First-principles data

We ran GAM on LaIrAs2 (#166) (remark: doubtful) and found that its density of electronic states g(E) within roughly 0.2 eV on either side of the Fermi level is 0.065 states/eV per atom.
When HfTi2GeO8 (#71) is calculated with PBEsol, the atomic volume is 10.6 Å³/atom.
When the YGaF6 (001) surface (#225) (12.2 Å thick layer) is calculated with HISS, the calculated VBM–CBM gap is 8.45 eV.
When neutral Ni_Co in CoNi2Cu5 (#6) (32-site supercell) is calculated with r²SCAN+rVV10, the density of electronic states g(E) within roughly 0.4 eV on either side of the Fermi level is 0.664 states/eV per atom, the degree of spin polarisation around EF is -49.34 %, the net spin magnetization integrated over the cell is 10.05 Bohr magnetons and the maximum local spin moment is 2.052 Bohr magnetons.
When Ca3Bi3As2PSe3 (#8) is calculated with HSE06, the arithmetic mean of the Voigt and Reuss shear moduli is 34.20 GPa, the Hill Young's modulus EH is 84.68 GPa, the Voigt-Reuss-Hill Poisson ratio ν_VRH is 0.238, the aggregate compressional wave velocity VP is 4.060 km s⁻¹, the isotropic aggregate VS is 2.381 km s⁻¹ and the ΘD (elastic) is 262.9 K.
We ran vdW-DF3-opt1 on a neutral H interstitial in Cu3BiS4 (I-42m) (32-atom cell) and found that its density of electronic states g(E) within roughly 0.4 eV on either side of the Fermi level is 0.552 states/eV per atom.
When Pt8Ag (#162) is calculated with rMS-RPBEl, the density of electronic states g(E) within roughly 0.2 eV on either side of the Fermi level is 1.435 states/eV per atom.
When the Sr3SSe2 (11-20) surface (#164) (10.8 Å thick layer) is calculated with r²SCAN+D3(BJ)-ATM, the IP is 4.18 eV.
When P substituting for B in Co2B (I4/mcm) (1 in 8) is calculated with r2SCAN, the density of electronic states g(E) within roughly 0.4 eV on either side of the Fermi level is 0.699 states/eV per atom, the degree of spin polarisation around EF is -64.73 %, the net spin magnetization integrated over the cell is 20.55 Bohr magnetons and the maximum local spin moment is 1.468 Bohr magnetons.
When Ta8CuAuAlGa (#89) is calculated with vdW-DF2 (remark: doubtful: it includes the strain energy of another functional's geometry), the enthalpy of mixing ΔH_mix from the P422 end members Ta8CuAuGa2 and Ta8CuAuAl2 is 8.487 meV atom⁻¹.
We ran HSE06 on the KNaCu2Te2 (11-20) surface (#164) (11.0 Å thick layer) and found that its E_surf is 0.37 J/m2.
When the (10-10) surface of Cd5ZnSe6 (P31m) (19.1 Å film) is calculated with PBEsol, the electron affinity is 4.59 eV.
We ran optB88-vdW on the Pb2CdTe3 (10-10) surface (#164) (11.6 Å thick layer) and found that its IP is 4.83 eV.
We ran r²SCAN+rVV10 on neutral V_Pd in a sheet of palladium selenite (40-site supercell) and found that its net spin magnetization integrated over the cell is 0.000 Bohr magnetons and its maximum local spin moment is 0.331 Bohr magnetons.
When the Sc4RuAg3 (110) surface (#123) (6.9 Å thick layer) is calculated with r2SCAN, the work function φ is 3.66 eV.
We ran PBEsol on Mo4CrW3Mn4Al4 (#215) (remark: not the ground state) and found that its highest phonon frequency at q = 0 for the cell used in the calculation is 352.0 cm-1, its Voigt-Reuss-Hill Poisson ratio ν_VRH is 0.326, its aggregate compressional wave velocity VP is 5.567 km s⁻¹, its isotropic aggregate VS is 2.828 km s⁻¹ and its ΘD (elastic) is 393.7 K.
We ran PBEsol on Al_Ga (12-fold site) in AgGa6 (#123) (1/24 substitution) and found that its substitution energy is -0.08 eV.
When Sm_Ce in CeMnNi4 (#216) (1/4 substitution) is calculated with PBEsol (remark: doubtful: the run may have ended in a false, metastable or unconverged electronic or spin state), the degree of spin polarisation around EF is -2.49 % and the net spin magnetization integrated over the cell is 25.29 Bohr magnetons.
When the Fe2NiAs (100) surface (#139) (7.0 Å thick layer) is calculated with PBEsol, the magnetic moment per atom is 1.27 μ_B/atom.
We ran PBEsol on Ni2Au2In (#15) and found that its density of electronic states g(E) within roughly 0.4 eV on either side of the Fermi level is 0.670 states/eV per atom.
We ran r²SCAN+D3(BJ)-ATM on Cl_O (3-fold site) in orthorhombic copper germanate (1/24 substitution) (remark: not the ground state; doubtful: it includes the strain energy of another functional's geometry) and found that its substitution energy is 1.66 eV.
When C_N (next to 3 Ga and 1 In) in In4Ga3AlN8 (#35) (1/16 substitution) is calculated with r2SCAN, the cell parameter a is 6.716 Å, the length of lattice vector b is 6.674 Å, the unit-cell parameter c is 9.503 Å, the mean dopant–neighbour distance over the 4 closest atoms is 2.041 Å and the relative change in volume per atom is 0.707 %.
We ran rVV10 on the Nb2RhAu2 (110) surface (#71) (9.3 Å thick layer) and found that its work function φ is 5.03 eV.
When the (110) surface of Sc3Pt2In (P4/mmm) (9.3 Å film) is calculated with r2SCAN, the work function φ is 3.68 eV.